DFT results

r2SCAN run on Br6 Pd1 Tl2 in Fm-3m finished: mean electron mass = 0.40 m_e
r²SCAN+D3(BJ) run on Pt1 S4 Se2 Sn2 in P3m1 finished: mean electron mass = 0.49 m_e
HSEsol run on Cs1 K1 Rb1 Sb1 in F-43m finished: mean electron mass = 0.15 m_e
r²SCAN+D3(BJ)-ATM run on Be1 S3 Zn2 in Imm2 (remark: doubtful) finished: mean electron mass = 0.42 m_e
r2SCAN run on Ga2 O8 Sb1 Ta1 in Cmmm finished: mean electron mass = 0.63 m_e
MS-PBEl run on Bi2 Cl1 In1 Se1 Te3 in Cm finished: mean electron mass = 0.23 m_e
SCAN+rVV10 run on ordered LiBa0.5Ca0.5Sb0.5As0.5 in C2/m (remark: doubtful) finished: mean electron mass = 0.42 m_e
WC run on Al2 As1 In1 P2 in I-4m2 (remark: doubtful) finished: mean electron mass = 0.33 m_e
r2SCAN run on H4PbNCl3 in R3 finished: mean electron mass = 0.54 m_e
rVV10 run on As1 Bi3 F4 O4 in P1 (remark: doubtful) finished: mean electron mass = 0.58 m_e
r2SCAN run on Cd3 Mg2 Te6 Zn1 in P-4m2 finished: mean electron mass = 0.14 m_e
r2SCAN run on Be1 K1 N1 in Cmce finished: mean electron mass = 0.43 m_e
r2SCAN run on MgCdHg2Te4 in P3m1 finished: mean electron mass = 0.04 m_e
PBEsol run on Ag1 Bi1 Cl8 Cr2 in I422 (remark: not the ground state) finished: mean electron mass = 1.46 m_e
r2SCAN run on HgZnS2 in Pmn21 finished: mean electron mass = 0.11 m_e
r2SCAN run on Mg6Se5O in P31m finished: mean electron mass = 0.24 m_e
r²SCAN+rVV10 run on ordered MgBr0.5I1.5 in Pm (remark: doubtful) finished: mean electron mass = 0.55 m_e
PBEsol+D3(BJ) run on ordered MgS0.2Se0.8 in Immm (remark: doubtful) finished: mean electron mass = 0.29 m_e
rev-vdW-DF2 run on BaSrCl4 in R-3m finished: mean electron mass = 0.38 m_e
LDA run on Au1 Ba2 In1 O4 in P4/mmm finished: mean electron mass = 0.27 m_e
PBEsol+D3(BJ) run on As1 Bi2 Mg4 O12 P1 in Amm2 finished: mean electron mass = 0.75 m_e
mTASK run on Ag1 Cd1 Cu1 S2 Sn1 Te2 in C2 finished: mean electron mass = 0.12 m_e
r2SCAN run on Cs2 Nb1 Rb1 Se3 Te1 in Cm finished: mean electron mass = 1.18 m_e
r2SCAN run on Ba2 O6 Pb1 Sn1 in C2/m finished: mean electron mass = 0.34 m_e